Calculated properties

Compound & Functional & Result \\
\hline
GaSb, doped with 10^19 cm⁻³ Cd, grown at 400 °C with anion share 0.8 & HSE (33% exact exchange) defect energies in mass action & log₁₀ of the hole density in cm⁻³ 19.00; compensating charge density (log10 of the value in cm⁻³) 12.99; solute supersaturation Δμ -0.161 eV \\
4H-SiC sample with 10^20.35 aluminum impurity atoms per cubic centimeter, grown at an anion share of 1 and a temperature of 1200 °C & VASP (PBEsol) & log₁₀ of the hole density in cm⁻³ 20.35; compensating charge density (log10 of the value in cm⁻³) 16.73; solute supersaturation Δμ 0.570 eV \\
tantalum-doped WSe2 with a dopant concentration of 10^20.7 cm⁻³, grown at 1100 °C and anion share 0.5 & VASP (PBEsol) & log₁₀ of the hole density in cm⁻³ 20.70; solute supersaturation Δμ -0.369 eV \\
GaAs grown in a hydrogen ambient (10^−1 bar, 600 °C, anion share 0.5) with Zn at a doping level of 10^16.6 cm⁻³ and given a post-growth anneal at 450 °C & HSE (33% exact exchange) defect energies with PBEsol corrections in mass action & log₁₀ of the hole density in cm⁻³ 16.59 \\
Ge:Ga ([Ga] = 10^20.2 cm⁻³) grown at 900 °C & our DFT code (r2SCAN) & log₁₀ of the hole density in cm⁻³ 20.20; solute supersaturation Δμ -0.615 eV \\
BP, doped with 10^19 cm⁻³ Be, grown at 1100 °C with anion share 0 & our DFT code (r2SCAN) & log₁₀ of the hole density in cm⁻³ 18.85; acceptor binding energy 0.0727 eV; solute supersaturation Δμ -0.195 eV \\
WS2:Nb (5% MoS2, [Nb] = 10^20.46 cm⁻³, growth temperature 1000 °C, anion share 0.7) & VASP (PBEsol) & log₁₀ of the hole density in cm⁻³ 20.46; solute supersaturation Δμ -0.252 eV \\
zinc-doped GaSe with a dopant concentration of 10^18 cm⁻³, grown at 900 °C and anion share 0.8 & HSE06 defect energies in mass action & log₁₀ of the hole density in cm⁻³ 16.21; compensating charge density (log10 of the value in cm⁻³) 16.02; log10 of the solid solubility limit in atoms/cm³ 18.11; solute supersaturation Δμ -0.0448 eV \\
GaP with 37% GaAs, doped with 10^19.15 cm⁻³ Be, grown at 850 °C with anion share 0.4 & our DFT code (r2SCAN) & log₁₀ of the hole density in cm⁻³ 19.15; acceptor binding energy 0.0322 eV; solute supersaturation Δμ -0.506 eV \\
beryllium-doped GaAs with a dopant concentration of 10^18.83 cm⁻³, grown at 1000 °C and anion share 0.25 & VASP (PBEsol with hybrid band edges) & log₁₀ of the hole density in cm⁻³ 18.83; compensating charge density (log10 of the value in cm⁻³) 14.93; log10 of the solid solubility limit in atoms/cm³ 20.01; solute supersaturation Δμ -0.603 eV \\
Ge with 35% Si, doped with 10^20.18 cm⁻³ Ga, grown at 900 °C & VASP (PBEsol) & log₁₀ of the hole density in cm⁻³ 20.18; acceptor binding energy 0.0178 eV; log10 of the solid solubility limit in atoms/cm³ 20.81; solute supersaturation Δμ -0.384 eV \\
GaP grown in a hydrogen ambient (10^0 bar, 845 °C, anion share 0.75) with Zn at a doping level of 10^16.95 cm⁻³ and given a post-growth anneal at 550 °C & our DFT code (r2SCAN) & log₁₀ of the hole density in cm⁻³ 16.93; acceptor binding energy 0.0431 eV; solute supersaturation Δμ -1.19 eV \\
AlSb with 10% GaSb, doped with 10^18 cm⁻³ Zn, grown at 520 °C with anion share 0.5 and 10^−3 bar of hydrogen, annealed at 350 °C & our DFT code (r2SCAN) & log₁₀ of the hole density in cm⁻³ 17.89; acceptor binding energy 0.0311 eV; solute supersaturation Δμ -0.708 eV \\
mercury-doped GaAs with a dopant concentration of 10^20.1 cm⁻³, grown at 550 °C and anion share 0.42 & VASP (PBEsol) & log₁₀ of the hole density in cm⁻³ 20.10; solute supersaturation Δμ 0.824 eV \\
Ge–25% Si alloy with gallium doping of 10^19.4 cm⁻³, grown at 850 °C under a hydrogen partial pressure of 10^−1.5 bar and post-annealed at 650 °C & our DFT code (r2SCAN) & log₁₀ of the hole density in cm⁻³ 19.40; acceptor binding energy 0.0163 eV; solute supersaturation Δμ -0.685 eV \\
SnSe grown in a hydrogen ambient (10^−2.5 bar, 700 °C, anion share 1) with Na at a doping level of 10^19.9 cm⁻³ and given a post-growth anneal at 275 °C & HSE (33% exact exchange) defect energies in mass action & log₁₀ of the hole density in cm⁻³ 20.05; compensating charge density (log10 of the value in cm⁻³) 17.02; solute supersaturation Δμ -0.0579 eV \\